Computed values

monoclinic LiTi(HAsO<sub>4</sub>)(AsO<sub>4</sub>) in Pc, monoclinic by r2SCAN+U → theoretical density 3.66 g cm⁻³, decomposition energy ΔE<sub>d</sub> (compound minus competing phases) 20 meV atom⁻¹
tetragonal tungsten disilicide in I4/mmm, tetragonal by DFT-r2SCAN → theoretical density 9.90 g cm⁻³, decomposition energy ΔE<sub>d</sub> (compound minus competing phases) -101 meV atom⁻¹, cohesive energy of the solid 6.08 eV/atom, density of states at the Fermi level 0.06 per eV per atom [measured: density = 9.87 g/cm³ (tetragonal, theoretical density)]
monoclinic Pd<sub>2</sub>Au<sub>7</sub> in C2/m, monoclinic by DFT-r2SCAN → theoretical density 17.39 g cm⁻³, decomposition energy ΔE<sub>d</sub> (compound minus competing phases) -1 meV atom⁻¹, cohesive energy of the solid 3.66 eV/atom, density of states at the Fermi level 0.29 per eV per atom
LiAlSi in F-43m by DFT-r2SCAN → theoretical density 1.98 g cm⁻³, decomposition energy ΔE<sub>d</sub> (compound minus competing phases) 152 meV atom⁻¹, cohesive energy of the solid 3.38 eV/atom